First-principles data

An isolated 1.1 nm thick (111) slab of rhodium metal (space group #225) (5 atomic layers, with 8 H atoms/nm² adsorbed in an ordered layer on the top face, 300 K, current along [1-21]) was studied in PBEsol on rescaled r2SCAN geometries (remark: not checked against measurements; functionals differ widely on its moments), where its G_ball/W (ΔEF = -0.2 eV) equals 24.9 G₀/nm, its G_ball/W (ΔEF = -0.1 eV) equals 24.9 G₀/nm, its G_ball/W (ΔEF = +0.1 eV) equals 23.5 G₀/nm and its G_ball/W (ΔEF = +0.2 eV) equals 23.2 G₀/nm.
the conversion of Y(OH)2(OYF(OH)(H2O))(H2O) into YF2(OH)(H2O) and Y(OH)3(H2O) by reaction with HF in water (undissociated molecules at 1 mol/L in pure water, no explicit solvent) was studied in ωB97M-V/C-PCM//B3LYP-D4 (remark: checked against only a few measurements), where its Gibbs free energy of reaction at 25 °C equals -18.8 kJ/mol.
Within transition-state theory on optB88-vdW//r2SCAN+rVV10, (1-ethyl-1,4-cyclohexadiene)(ethylbenzene)ruthenium adsorbed on a full inhibitor layer of acetic acid (bound by AcOH + NH2* → C2H3O2* + NH3; 4.3 per nm²) on a-Si3N4 with 4.3 NH2/nm² and 4.3 NH/nm² (1.16 nm² cell) (remark: not checked against measurements; crowded by its periodic images; one patch of a glass that a learned potential made; the slab has a lower form; with estimated vibrations) is found to have an activation energy for molecular desorption from the Arrhenius equation at 250 °C of 1.14 eV, a decadic logarithm of the molecular desorption rate constant in s⁻¹ at 150 °C of 5.5, a decadic logarithm of the molecular desorption rate constant in s⁻¹ at 250 °C of 8.1 and a decadic logarithm of the molecular desorption rate constant in s⁻¹ at 350 °C of 9.9.
Within r2SCAN+rVV10, the reaction Si-C + HF → Si-F + H-C of one molecule with one Si-C bond in amorphous Si46N32C26H28 (SiCN:H, [H] = 21 at.%) (at one 1.91 Å bond picked as typical, with the attacked Si bonded to 2 N and 2 C, and the leaving C to 4 Si at angles of 98°, 118° and 137° to the bond) (remark: this method missed its lab check on reaction energies; the glass is a bond-switching model; other bonds change too; this glass's gap and easiest reactions may be those of defects) is found to have a reaction free energy ΔG (T = 25 °C, p = 1 bar for each gas) of 0.10 eV, a reaction free energy ΔG (T = 400 °C, p = 1 bar for each gas) of 0.71 eV and a reaction free energy ΔG (T = 900 °C, p = 1 bar for each gas) of 1.51 eV.
Within RPBE, the jump of one host Al atom into a neighboring Al vacancy in AuAl (space group P21/m) (3.43 Å jump with fractional vector 0, -1, 0, from the 2e Al site whose nearest neighbor is Au at 2.59 Å to an equivalent one, cell with β = 92°) (remark: not checked against measurements) is found to have an energy barrier Eb of 0.62 eV.
Within DFT-r2SCAN, an O atom (bonded to 1 In, 1 Ga and 1 Zn; 3.81 Å from the defect) at interstitial H (charge -1; as a hydroxyl; nearest metals Ga at 2.4 Å, Zn at 2.7 Å, In at 2.7 Å, In at 2.9 Å and Ga at 2.9 Å) in low-density amorphous structure of InGaZnO4 at 4.75 grams per cubic centimetre (remark: not checked against measurements; a learned potential made the glass; it may ionize in a larger cell; metals trap two of the electrons, and in HSE06 such forms are almost never as stable as charge +1; without the cell's charged background, about 0.2 eV higher per unit of positive charge; with the core hole its sign may differ) is found to have an initial-state ΔBE(O 1s) vs. the O mean in the defect-free film of -0.19 eV and an initial-state O 1s core-level binding energy shift relative to the same atom in the defect-free structure of 0.04 eV.
Mn on C's site in 4H-SiC (4H polytype, quasi-cubic (k) C site, charge +2, 3 unpaired electrons, Mn relaxed off the site, like an interstitial beside a vacancy) was studied in DFT-PBEsol (remark: from a small supercell, whose images affect the defect strongly), where its distance r(Mn–Si) to the 4th–6th closest Si (counting the neighbours of Mn and those of its starting position) equals 2.48 Å, its radial force constant for the 4th to 6th shortest Mn–Si contacts (counting Si atoms neighbouring Mn or its unrelaxed site) equals 4.2 eV/Å², its 7th shortest Mn···Si contact distance among Si atoms adjacent to Mn or to its initial position equals 3.46 Å and its radial force constant for the 7th shortest Mn–Si contact (counting Si atoms neighbouring Mn or its unrelaxed site) equals -1.1 eV/Å².
The band of the umbrella of CH3 bonded to Si (3 modes per cell) at the reacting site after the step O-H* + SiMe3(NMe2) → O-SiMe3* + HNMe2 on hydroxylated bixbyite In2O3(111), with 3.4 bridging OH per nm² (1.8 nm² cell) was studied in r2SCAN+rVV10 (remark: not checked against measurements; noisy force constants; the product may have lower forms), where its IR intensity per cell with the field normal to the surface equals 18 km/mol.